Calculated properties

r2SCAN gives beryllium diboride (F$\bar{4}$3m) a computed band gap of 1.01 eV.
r2SCAN+U gives MgMo$_{2}$O$_{4}$ (Ima2) a net magnetic moment μ of 0.00 μB/atom.
r2SCAN predicts that magnesium silicon phosphide (Pna2$_{1}$) has a mass density of 2.27 g/cc, an energy relative to competing phases of -74 meV atom⁻¹ and a cohesive energy of 3.82 eV atom⁻¹. When MgSiP2 (chalcopyrite, I-42d) is measured, the density is 2.3 g/cm³ (298 K, X-ray).
r2SCAN predicts that Ba3Mn2Ni4As6 (I4/mmm) has a mass density of 6.31 g/cc, an energy relative to competing phases of 4 meV atom⁻¹, a cohesive energy of 4.05 eV atom⁻¹ and a total DOS at the Fermi energy of 0.50 per eV per atom.